[HSE06+D3] La3GeI5 (P21/m): volume = 38.0 Å³ per atom
[r²SCAN+rVV10] TiSiSe4 (C2/m): lowest optical vibration at Γ = 51 cm⁻¹, highest vibration at Γ, with the longitudinal shift = 453 cm⁻¹